DFT results

ZrNbSi2 [Pm] | GGA-PBEsol | avg. NN distance at the Nb site (7 neighbors): 2.676 Å